DFT results

formula; symmetry; method; remark; formation energy from the elements [eV atom⁻¹]; expt.
NbAuAl2; P4/mmm, #123; DFT-HSE06; -; -0.48; -
Ba3SnTi2O9; P-3m1, #164; DFT-r2SCAN; -; -3.09; -
CaMg2S3; Immm, #71; DFT (LDA); doubtful: it includes the strain energy of another functional's geometry; -1.81; -
Mg2CdZnSe2S2; Cm, #8; DFT-r2SCAN; -; -1.19; -
Sr2CaS3; P-3m1; SCAN; -; -2.46; -
PtRh2Ga; Cmmm, #65; MS-PBEl; doubtful: it includes the strain energy of another functional's geometry; -0.39; -
PbCaS2; R-3m, #166; PET-OMat-S (machine-learned potential); -; -1.33; -
Cd2HgZnTe4; Pm, #6; DFT-PBEsol; -; -0.31; -
ScPtIn; P-62m; DFT-PBEsol; -; -0.94; -
Cd4ZnGa; P4/mmm, #123; SevenNet-0 (machine-learned potential); -; 0.04; -
BaPO3; Fm-3m; DFT-r2SCAN; -; -2.05; -
InAl5N4As2; R3; rev-vdW-DF2; doubtful: it includes the strain energy of another functional's geometry; -0.75; -
LiLuTe2; P3m1, #156; DFT-r2SCAN; -; -1.45; -
AlB2-type NbB2; P6/mmm, #191; RPA@r2SCAN; -; -0.73; formation enthalpy -59 kcal/mol, or -0.853 eV/atom (298 K)
In5Ga2N7; R3m, #160; DFT-r2SCAN; -; -0.18; -
Mg2Cd2Zn2Te5Se; Pm, #6; PET-OMat-S (machine-learned potential); -; -0.64; -